Simulation summary

formula & space group & system & theory & result \\
\hline
Cs$_2$NaAlF$_6$ & Fm$\bar{3}$m & neutral sodium-on-aluminum antisite (NaAl), supercell size: 40 atoms & revTPSS & calculated widest gap near the Fermi level 7.574 eV; calculated gap between filled and empty levels 0.000 eV \\
Ti4CrAlN2 & P-6m2 & - & HISS & net moment 0.45 μB per atom \\
Ga2SSe2 & Imm2 & - & r²SCAN & calculated widest gap near the Fermi level 1.801 eV; calculated gap between filled and empty levels 1.801 eV \\
NbPt$_2$(110) slab & I4/mmm & 4.8 Å thick film & GGA-PBEsol & surface energy 1.91 J/m² \\